Within mBEEF, a free-standing 2D crystal of ordered GeSe0.75Te0.25 in P2_1/m, no. 11 (2 layers) is found to have a calculated min. direct gap of 1.262 eV.